DFT results

Q: What does r²SCAN+rVV10 give for NaLi2In3Se3S3 [I212121]?
A: The bulk modulus is 37 GPa.

Task: estimate the HSE result for Ag2BiZn2GaTe2O12 [I41/acd].
Answer: theoretical Eg 2.66 eV

Task: estimate the r²SCAN+D4 result for TiGeTe3 [R3m].
Answer: crystal density 5.96 g/cm^3, decomposition energy ΔEd (compound minus competing phases) 16 meV per atom and Fermi-level density of states 0.38 per eV per atom

Task: estimate the r²SCAN result for the Ta3Ru(110) surface [P4/mmm].
Answer: surface energy per unit area 2.91 J/m^2

Q: What does r²SCAN give for the (111) surface of BaLaGaO4 [P212121]?
A: The surface energy per unit area is 1.08 J/m^2.

Task: estimate the Meep, on r²SCAN result for CaYZn4 [Immm].
Answer: extinction ratio of the wire-grid polariser at a wavelength of 193 nm 11.0 dB and WGP transmittance at 193 nm 25 %

Q: What does r²SCAN+rVV10 give for the Tl3LaS3(001) surface [P21/m]?
A: The surface energy per unit area is 0.17 J/m^2.

Q: What does r²SCANh give for Bi2ZrTiO7 [P41]?
A: The E_form is -2.49 eV atom⁻¹.

Q: What does r²SCAN with the coupling to phonons give for MAX-phase Ti2GaN?
A: The r2SCAN Sommerfeld coefficient is 5.01 mJ/(mol K²).

Q: What does r²SCAN+rVV10 give for SnBi6Sb2Se [C2]?
A: The mean atomic volume is 32.6 A^3/atom.

Q: What does r²SCAN give for V3C8O6 [P-31m]?
A: The lowest of the three principal plasma energies is 0.11 eV, the second-largest principal plasma energy ħω_p as a fraction of the largest is 1, the solar absorptance αs (flat surface) is 69 %, the visible light transmittance of a film 200 nm thick is 18 %, the plasmonic quality factor −ε1/ε2 at 555 nm is 0.00 and the optical reflectivity at a wavelength of 555 nm is 17 %.

Task: estimate the r²SCAN result for Ba2PtO3 [Immm].
Answer: mean atomic volume 17.6 A^3/atom

Experiment gives CdS (P63mc) an electronic permittivity of 5.24.
Task: estimate the HSE result for rock-salt CdS.
Answer: electronic part of the relative permittivity (εel) 7.39, lowest zone-center optical phonon frequency 127 cm^-1 and top of the phonon spectrum at Γ with the LO–TO correction applied 270 cm^-1

Task: estimate the r²SCAN result for TaW3C4 [P-6m2].
Answer: theoretical Eg 0.00 eV

Task: estimate the r²SCAN, for the best-conducting or the mean polarisation result for Al5SiP4 [R3m].
Answer: ħω at interband Im ε = 1 (best-conducting or mean polarization) 0.66 eV

Q: What does r²SCAN+rVV10 give for the (013) surface of TaNbAs2 [Imm2]?
A: The surface energy per unit area is 2.28 J/m^2.

Q: What does HSE give for LiZn2GeO3N [Pmn21]?
A: The theoretical Eg is 3.34 eV.

Q: What does a fit to the RPA's screening (on r²SCAN's bands) give for BeAl4S7 [C2]?
A: The inverse screening length μ is 1.25 Å⁻¹.

Task: estimate the Boltzmann equation in r²SCAN+D4 result for ordered Ge0.5Si0.5As [R3m] (temperature: 300).
Answer: Tr(κL)/3 at 300 K from DFT (r2SCAN) and the Boltzmann transport equation 42.07 W/m·K, smallest principal value of the lattice thermal conductivity tensor at 300 K from r²SCAN with van der Waals interactions 3.23 W/m·K, max/min LTC anisotropy at 300 K (DFT-r2SCAN + BTE) 19.03, mean phonon Γ/ω (r2SCAN+vdW, 300 K) 0.3 % and proportion of κL due to wave-like phonon tunnelling at 300 K (Boltzmann equation, r2SCAN) 0.06 %

Task: estimate the HSE result for CsBi(CO3)2 [P-1].
Answer: theoretical Eg 5.20 eV

Q: What does r²SCAN give for NaAlSi6O(CN2)4N6 [P21]?
A: The mean atomic volume is 13.4 A^3/atom.

Task: estimate the r²SCAN+U result for Pb2MnTeO6 [R3].
Answer: G 34 GPa and modulus of elasticity 92 GPa

Task: estimate the r²SCAN+rVV10 result for Al2VSe2S2 [P-3m1].
Answer: crystal density 3.63 g/cm^3, decomposition energy ΔEd (compound minus competing phases) 59 meV per atom and atomisation energy per atom 4.52 eV atom⁻¹

Q: What does r²SCAN+U give for BaPb2Co3Ge3O12 [P63] (remark: the magnetic order is undecided)?
A: The maximum magnetic moment on an individual atom is 2.49 μ_B, the μ_0M_s is 0.00 T and the E(lowest non-FM order) − E(FM) is -1 meV per magnetic atom.